Calculated properties

Q: What does DFT (PBE) give for BaPbTi2O6 (Pmm2) (on the lattice of BaPbZr2O6) (remark: doubtful)?
A: The hole effective mass (harmonic mean over directions) is 1.208 m_e.

Task: estimate the PBE+D3(BJ) result for Hf2SnPtS8 (hafnium tin platinum sulfide) (P2/m) (-0.8% uniaxial strain along [100]).
Answer: hole effective mass (harmonic mean over directions) 0.652 m_e, strain-induced change in total energy 0.621 meV/atom and uniaxial tensile stress (negative in compression) -1.127 GPa

Task: estimate the DFT (PBEsol) result for Mg4SSeTe2 (Cm).
Answer: hole effective mass (harmonic mean over directions) 0.550 m_e and energy measured from that of the Pm ordering with an unlike-pair fraction of 46% -6.738 meV/atom

Q: What does DFT (PBE) give for NaZnCO3F (P-6m2) (at 4 GPa) (remark: doubtful)?
A: The hole effective mass (harmonic mean over directions) is 2.401 m_e.

Q: What does DFT-LDA give for CsPbBrCl2 (P4/mmm) (-2% biaxial strain in the (100) plane)?
A: The hole effective mass (harmonic mean over directions) is 0.107 m_e, the strain-induced change in total energy is 7.433 meV/atom and the average in-plane stress (σxx + σyy)/2 (tensile > 0) is -1.710 GPa.

Q: What does LAK give for iron trigallide (P4_2/mnm) (+2.4% biaxial strain in the (001) plane)?
A: The hole effective mass (harmonic mean over directions) is 0.798 m_e.

Task: estimate the DFT (PBEsol) result for Ba2SnTiO6 (barium tin titanium oxide) (P4/mmm) (+1% biaxial strain in the (110) plane) (remark: doubtful).
Answer: hole effective mass (harmonic mean over directions) 1.160 m_e

Q: What does PBE+SOC give for PbSrNF (R3m)?
A: The hole effective mass (harmonic mean over directions) is 2.237 m_e.